Calculated properties

According to GAM, Hg4MgZnSe4Te2 [C222] has a formation energy from the elements of -0.24 eV per atom.
According to SOGGA, Sr2HgP2 [#139] has a formation energy from the elements of -0.76 eV per atom.
At the r²SCAN level, Ga2B2P3Sb [#160] shows a formation energy from the elements of -0.16 eV per atom.
At the r²SCAN level, Ta2RhCo [#123] shows a formation energy from the elements of -0.24 eV per atom.
According to PBEsol+D3(BJ), CaAu2Ge2 [#139] has a formation energy from the elements of -0.50 eV per atom.
At the PBEsol level, Ti2MoNi [Fm-3m] shows a formation energy from the elements of -0.29 eV per atom.
At the RPA@r2SCAN level, NaSrAlH6 [#216] shows a formation energy from the elements of -0.39 eV per atom.
According to PET-MAD-S 1.6 (machine-learned potential), InB3N2As2 [#156] has a formation energy from the elements of 0.10 eV per atom.
According to HSE06, RuPSe [#14] (remark: doubtful: it includes the strain energy of another functional's geometry) has a formation energy from the elements of -0.64 eV per atom.
At the PET-OMat-S (machine-learned potential) level, CaRh2Zn2B [P4/mmm] shows a formation energy from the elements of -0.49 eV per atom.
At the r²SCAN level, Sc2Ni2Zn [#71] shows a formation energy from the elements of -0.51 eV per atom.
According to HSE06, CaGeO [#129] (remark: doubtful: it includes the strain energy of another functional's geometry) has a formation energy from the elements of -1.60 eV per atom.
According to r2SCAN+D3(BJ), Mg3CdHg2Se2Te4 [#1] has a formation energy from the elements of -0.75 eV per atom.
According to PBEsol, AuGa2AlSb4 [C2/m] has a formation energy from the elements of 0.03 eV per atom.
According to r²SCAN, LaSi2TaO8 [#82] has a formation energy from the elements of -3.08 eV per atom.
At the rev-vdW-DF2 level, SrCaNI [#164] shows a formation energy from the elements of -1.39 eV per atom.
At the OFR2 level, TaTi5Rh2 [#115] (remark: doubtful: it includes the strain energy of another functional's geometry) shows a formation energy from the elements of -0.40 eV per atom.
According to LDA, PbZn2Te3 [#44] has a formation energy from the elements of -0.26 eV per atom.
According to PBEsol, InNbO3 [#99] (remark: doubtful: it relaxed to a cell whose proportions differ from the given one's by over 8%) has a formation energy from the elements of -2.10 eV per atom.
At the r2SCAN+rVV10 level, Sr2NbSnO6 [#87] shows a formation energy from the elements of -2.78 eV per atom.
According to r²SCAN, BaCaAs12 [Pm] (remark: doubtful) has a formation energy from the elements of -0.23 eV per atom.
According to PBEsol, AlP3 [#166] has a formation energy from the elements of -0.26 eV per atom.
According to r²SCAN, Ca2HgI4 [#166] (remark: doubtful: it includes the strain energy of another functional's geometry) has a formation energy from the elements of -1.69 eV per atom.
According to HSE06, Ta3C2 [#167] has a formation energy from the elements of -0.72 eV per atom.